Computed values

formula  space group  system  method  remark  result
ScCu4In  No. 216  +2.4% axial strain in the [001] direction  BLYP  -  density of states within about 0.2 eV of the Fermi energy 0.149 states/eV per atom; E(ε) − E(0) 2.528 meV/atom; uniaxial stress σ (positive in tension) 2.149 GPa
Sr2AuNi2  No. 71  -  DFT (LDA)  doubtful: it includes the strain energy of another functional's geometry  formation energy from the elements -0.21 eV per atom